SrMgPt2Si2 (space group P-3m1) by HSE06 hybrid DFT => theoretical E_gap 0.0 eV
CdHgTe2 (space group Pnma, #62), (0 0 1) face, 12.1 Å thick film by DFT (PBEsol) => EA 4.0 eV
AuInSr (space group Pnma, #62), (0 1 0) face, 9.5 Å thick film by HSE06 hybrid DFT (remark: doubtful: it includes the strain energy of another functional's geometry) => surface formation energy 0.7 J/m2
Cs2RbTaS2Se2 (space group Fmm2) by DFT (PBEsol) => directional harmonic mean hole mass ⟨1/m_h*⟩⁻¹ 1.614 m₀, Hill shear modulus 5.14 GPa, Young's modulus (Voigt–Reuss–Hill average) 13.92 GPa, maximum zone-centre phonon frequency ω_max of the modelled cell 425.1 cm-1, energy relative to the composition-weighted average of Rb3TaS2Se2 and Cs3TaS2Se2 in their Fmm2 forms 7.750 meV per atom, VRH Poisson's ratio 0.354